{"compound": "MgV2O4", "space_group": "I41/amd", "system": "niobium on the vanadium site, on 1 of 8 sublattice sites", "method": "PBEsol", "substitution energy [eV]": 0.10}
{"compound": "PtNi2Cu4", "space_group": "R3m", "system": "cobalt on the copper site (next to 6 Cu, 3 Ni and 3 Pt), Co doping level: 6.25%", "method": "vdW-DF2", "electronic density of states near the Fermi level (within about 0.4 eV) [states/eV per atom]": 0.843, "spin polarization around the Fermi energy [%]": -19.57, "total magnetization of the cell [μB]": 2.77, "maximum spin magnetic moment on a single atom [μB]": 1.543}
{"compound": "CoNi6Sb", "space_group": "P4/mmm", "system": "neutral Ni vacancy (next to 8 Ni and 4 Sb), 32-atom cell", "method": "rMS-RPBEl", "electronic density of states near the Fermi level (within about 0.4 eV) [states/eV per atom]": 0.887, "spin polarization around the Fermi energy [%]": -53.83, "total magnetization of the cell [μB]": 17.97, "maximum spin magnetic moment on a single atom [μB]": 1.939}
{"compound": "(1 0 0) SrAu2Zn2 surface", "space_group": "P4/nmm", "system": "4.5-Å-thick slab", "method": "GAM", "remark": "doubtful: the k-mesh, or the interpolation on it, may be too coarse", "electronic density of states near the Fermi level (within about 0.2 eV) [states/eV per atom]": 0.402}
{"compound": "Mn5Si", "space_group": "P-62m", "method": "r²SCAN", "bulk modulus B [GPa]": 295}
{"compound": "AgAsO3", "space_group": "R-3", "method": "HSE06", "computed largest gap near E_F [eV]": 2.204, "computed energy gap between occupied and unoccupied states [eV]": 2.204}
{"compound": "Ba4Sb3", "space_group": "I-43d", "system": "neutral antimony self-interstitial, Ba-rich case, periodic cell with 28 atoms", "method": "PBEsol", "E_f [eV]": 2.37}
{"compound": "Sn3Ge4Se2Te5", "space_group": "Cm", "system": "aluminum on the tin site (site 2 of 3), on 1 of 9 sublattice sites", "method": "HSE06", "computed largest gap near E_F [eV]": 0.311, "computed energy gap between occupied and unoccupied states [eV]": 0.000}